Calculated properties

1. Ni4ScP2 (P4_2/mnm, no. 136): DFT-r2SCAN minimum Ni–P interatomic distance 2.23 Å, minimum Sc–P interatomic distance 2.73 Å
2. CeLi2K2O4 (C2/m, no. 12): DFT-r2SCAN minimum Li–O interatomic distance 1.94 Å, minimum Ce–O interatomic distance 2.24 Å, minimum K–O interatomic distance 2.83 Å
3. Pd2LaCa3 (Pmc2_1, no. 26): DFT-r2SCAN minimum Ca–Pd interatomic distance 2.93 Å, minimum La–Pd interatomic distance 3.06 Å
4. Ba3RhAu (P21/m): DFT-r2SCAN minimum Ba–Rh interatomic distance 2.71 Å, minimum Ba–Au interatomic distance 3.42 Å
5. CoCs3F5 (I4/mcm, no. 140): r²SCAN+U minimum Co–F interatomic distance 1.92 Å, minimum Cs–F interatomic distance 2.93 Å
6. AgVTi (I4/mmm, no. 139): DFT-r2SCAN first-neighbor distance r(V–V) 2.52 Å, minimum Ti–V interatomic distance 2.67 Å, first-neighbor distance r(Ag–Ag) 2.71 Å
7. CoFe3 (Cmcm, no. 63): DFT-r2SCAN minimum Fe–Co interatomic distance 2.45 Å, first-neighbor distance r(Fe–Fe) 2.45 Å
8. FeCdBiO4 (Cmcm, no. 63): r²SCAN+U minimum Fe–O interatomic distance 1.86 Å, minimum Cd–O interatomic distance 2.14 Å, minimum Bi–O interatomic distance 2.33 Å
9. TiTeSe4 (P2/m): r²SCAN+rVV10 minimum Ti–Se interatomic distance 2.57 Å, minimum Te–Se interatomic distance 2.75 Å
10. Sn4Al2Sr3 (C2/m, no. 12): DFT-r2SCAN minimum Al–Sn interatomic distance 2.74 Å, minimum Sr–Sn interatomic distance 3.33 Å
11. C9H13N4NdO9 (P-1, no. 2): r²SCAN+rVV10 minimum O–H interatomic distance 0.96 Å, minimum C–H interatomic distance 1.08 Å, minimum C–O interatomic distance 1.26 Å, first-neighbor distance r(N–N) 1.31 Å, minimum C–N interatomic distance 1.34 Å, first-neighbor distance r(C–C) 1.39 Å
12. CoCu3Rb2F12 (P-1, no. 2): r²SCAN+U minimum Co–F interatomic distance 1.82 Å, minimum Cu–F interatomic distance 1.86 Å, minimum Rb–F interatomic distance 2.87 Å
13. Cu3CsO2 (P-3m1, no. 164): DFT-r2SCAN minimum Cu–O interatomic distance 1.83 Å, minimum Cs–O interatomic distance 3.40 Å
14. Ga12FeU4 (Im-3m, no. 229): DFT-r2SCAN minimum Fe–Ga interatomic distance 2.45 Å, first-neighbor distance r(Ga–Ga) 2.83 Å, minimum U–Ga interatomic distance 3.03 Å
15. RhVP (Pnma, no. 62): DFT-r2SCAN minimum Rh–P interatomic distance 2.28 Å, minimum V–P interatomic distance 2.48 Å
16. CdDyFrSe3 (Cmcm, no. 63): r²SCAN+rVV10 minimum Cd–Se interatomic distance 2.59 Å, minimum Dy–Se interatomic distance 2.89 Å, minimum Fr–Se interatomic distance 3.67 Å
17. Ga2ScRbCl6 (R3, no. 146): r²SCAN+rVV10 minimum Sc–Cl interatomic distance 2.46 Å, minimum Ga–Cl interatomic distance 2.89 Å, minimum Rb–Cl interatomic distance 3.14 Å
18. CsCaZrF7 (Cmcm): DFT-r2SCAN minimum Zr–F interatomic distance 2.03 Å, minimum Ca–F interatomic distance 2.27 Å, minimum Cs–F interatomic distance 3.05 Å
19. AuPd4Sb (C2/m, no. 12): DFT-r2SCAN first-neighbor distance r(Pd–Pd) 2.78 Å, minimum Pd–Sb interatomic distance 2.80 Å, minimum Pd–Au interatomic distance 2.81 Å
20. Ni5SrP2 (Immm, no. 71): DFT-r2SCAN minimum Ni–P interatomic distance 2.17 Å, minimum Sr–P interatomic distance 3.03 Å
21. IrLa2Rb2O7 (R-3c, no. 167): DFT-r2SCAN minimum Ir–O interatomic distance 1.93 Å, minimum La–O interatomic distance 2.31 Å, minimum Rb–O interatomic distance 2.79 Å
22. ScGa2 (I41/amd): DFT-r2SCAN first-neighbor distance r(Ga–Ga) 2.75 Å, minimum Sc–Ga interatomic distance 2.79 Å
23. Rh5FeCr6 (Immm, no. 71): DFT-r2SCAN minimum Fe–Rh interatomic distance 2.55 Å, minimum Cr–Rh interatomic distance 2.62 Å
24. MoLi4Br6F (F-43m, no. 216): r²SCAN+U+rVV10 minimum Li–F interatomic distance 1.89 Å, minimum Li–Br interatomic distance 2.53 Å, minimum Mo–Br interatomic distance 2.62 Å